First-principles data

Q: What does RPBE//r²SCAN+rVV10 give for the reaction 1/2 H2(g) → H(surface) on initially bare Rh(100), after adsorbing 20.9 H per nm² (1.15 nm² cell) (remark: r2SCAN+rVV10 missed its lab check; r2SCAN+rVV10's magnetism here may be an artefact)?
A: The mean reaction energy (from zero up to this coverage) is -0.26 eV and the mean reaction energy (from 13.9 per nm² up to this coverage) is -0.14 eV.

Q: What does RPBE//r²SCAN+rVV10 give for the reaction OH(surface) + 1/2 F2(g) → F(surface) + 1/2 O2(g) + 1/2 H2(g) on Ge(100)-(2×1) with one OH and one H on each dimer, all OH on the same side of the dimer row, after replacing 0.8 OH per nm² by F (lateral cell area of 1.28 nm²) (remark: r2SCAN+rVV10 missed its lab check on metals)?
A: The mean reaction energy (from zero up to this coverage) is -0.67 eV.

Q: What does RPBE//r²SCAN+rVV10 give for the reaction I(g) → I(surface) on initially clean Si(111)-(2×2) adatom–rest-atom surface after adsorption of 7.8 I atoms per nm² (lateral cell area of 1.53 nm²) (remark: r2SCAN+rVV10 missed its lab check on metals; a rebuilt layer, which a real surface needn't reach)?
A: The mean reaction energy (from zero up to this coverage) is -2.05 eV.